At the r2SCANh level, calcium silicon nitride (P4/nmm, no. 129) shows a theoretical band gap of 1.7 eV. When CaSiN2 (orthorhombic, Pbca) is measured, the optical gap is 4.16 eV (powder, diffuse reflection spectrum).
At the DFT-r2SCAN level, InGaPAs (Pmm2) shows a volume of 24 Å³/atom.
According to SG4, Zn₄O₃S (I4̄2m, no. 121) has a volume of 13 Å³/atom.
At the DFT-PBEsol level, HgZn₃Se₂Te₂ (Pmm2, no. 25) (remark: doubtful: the gap is so narrow that the bands may be inverted) shows an electron effective mass of 0.04 m_e.